Computed values

Sr2HfRuO6 (P4/mmm), +1.5% equibiaxial strain in (110) | PBE | volume 13.6 A^3/atom
HfTaC2 (Cm), -3% equibiaxial strain in (001) | r2SCAN | cell parameter a 9.863 Å | b lattice parameter 4.396 Å | cell parameter along the c axis 6.516 Å | density 14.22 g/cm^3 | average nearest-neighbor distance ⟨d_NN⟩ 2.198 Å | minimum first-shell distance around Hf 2.198 Å [experiment: unstrained Ta0.5Hf0.5C (alloy, rock salt, Fm-3m): density 13.6 g/cm³ (X-ray diffraction)]